PBEsol predicts that Au on Mo's site at the 1/2⟨111⟩ edge dislocation in Mo (space group Im-3m) (Burgers vector 1/2⟨111⟩, line along ⟨112⟩, glide plane (110), one defect per 7.7 Å of line) (remark: the same calculation in r2SCAN missed its lab check in other metals) has a defect–dislocation interaction energy, with attraction counted as positive of 1.05 eV.

dielectric-dependent r2SCAN hybrid on r2SCAN geometries predicts that Cr interstitial at the perfect screw (0°) dislocation in Si (space group #227) (Burgers vector 1/2⟨110⟩, line along ⟨110⟩, core structure: glide set, reconstructed with a double period, one defect per 15.4 Å of line) (remark: the same calculation in r2SCAN missed its lab check; the clean core has a lower form, which was corrected for) has a defect–dislocation interaction energy at defect charge q = +1, with attraction counted as positive of 0.72 eV.